hexagonal Ag2 Au3 Sr1 in P6/mmm, neutral Ag_Au defect, calculated in a cell of 36 atoms by r²SCAN → density of states within about 0.4 eV of the Fermi energy 0.371 states/eV per atom
tetragonal Mo1 Si8 V1 W2 in P4/mmm by rev-vdW-DF2 → density of states within about 0.4 eV of the Fermi energy 0.231 states/eV per atom
tetragonal Bi8 Ni3 Y4 in P-4m2, neutral V_Ni defect (site 3 of 3), calculated in a cell of 30 atoms by GGA-PBEsol → density of states within about 0.4 eV of the Fermi energy 0.580 states/eV per atom
Hf2Se3 in Cc, P substituting for Se (site 3 of 6), 1 in 24 by GGA-PBEsol → density of states within about 0.4 eV of the Fermi energy 0.420 states/eV per atom
tetragonal O4 W1 Zr1 in I41/amd, neutral Zr_i defect, calculated in a cell of 24 atoms by HSE (remark: doubtful: a label or description may not fit the structure that was computed) → density of states within about 0.4 eV of the Fermi energy 0.269 states/eV per atom
tetragonal In1 Mg1 Rh2 in P4/mmm, neutral V_Mg defect, calculated in a cell of 32 atoms by r²SCAN+SOC → density of states within about 0.4 eV of the Fermi energy 0.443 states/eV per atom
triclinic Ga1 Pt2 Sn3 Sr2 in P1 by GGA-PBEsol → density of states within about 0.4 eV of the Fermi energy 0.365 states/eV per atom
tetragonal Cu4 O3 in I41/amd, N_O defect (site 1 of 2), 16.7% N doping by GGA-PBEsol → density of states within about 0.4 eV of the Fermi energy 0.394 states/eV per atom, net μ_spin per cell 0.000 μB, maximum site-projected spin moment 0.000 μB
orthorhombic Ba2 Br2 Cu3 O4 in Fmmm, Ga_Cu defect (site 1 of 2), site fraction 1/9 by GGA-PBEsol → density of states within about 0.4 eV of the Fermi energy 0.183 states/eV per atom, spin polarisation of the electronic states near the Fermi level 22.74 %, net μ_spin per cell 1.734 μB, maximum site-projected spin moment 0.500 μB
Pd2Au16In9 in Cm, middle pair by r²SCAN → density of states within about 0.4 eV of the Fermi energy 0.311 states/eV per atom, binding energy Eb of the defect pair (negative for attraction) -0.066 eV
tetragonal Ga1 Hf1 Rh2 in P4/mmm by vdW-DF3-opt1 → density of states within about 0.4 eV of the Fermi energy 0.492 states/eV per atom
monoclinic Ag4 Cu5 in Cm, Pd_Cu defect (site 2 of 5), site fraction 1/20 by r²SCAN+rVV10 → density of states within about 0.4 eV of the Fermi energy 0.287 states/eV per atom
Hf7TiC8 in P4/mmm, B substituting for C (site 1 of 4), 1 in 16 by r²SCAN+SOC → density of states within about 0.4 eV of the Fermi energy 0.153 states/eV per atom
Pt3B in P6322, Se substituting for B, 1 in 6 by WC → density of states within about 0.4 eV of the Fermi energy 0.520 states/eV per atom
orthorhombic Ag6 Cu2 Ti1 in Immm by HSEsol (remark: doubtful: the run may have ended in a false, metastable or unconverged electronic or spin state) → density of states within about 0.4 eV of the Fermi energy 0.374 states/eV per atom, spin polarisation of the electronic states near the Fermi level 19.44 %, maximum site-projected spin moment 1.394 μB
rhombohedral La8 N1 P3 Te4 in R-3m by HSE → density of states within about 0.4 eV of the Fermi energy 0.323 states/eV per atom